Li5O4Rh [C2/m]; r²SCAN; magnetic moment: 0.20 Bohr magnetons per atom
Al2CoRu2 [I4/mmm]; r²SCAN; theoretical VBM–CBM gap: 0.00 eV
Y8C2BiSb3 [Amm2]; r²SCAN+SOC; theoretical VBM–CBM gap: 0.00 eV
CsCl-type CdLa [Pm-3m]; PET-MAD-S 1.6 (machine-learned potential); isotropic aggregate VP: 2.975 km/s; shear sound speed (polycrystalline): 1.229 km/s; ΘD (elastic): 133.1 K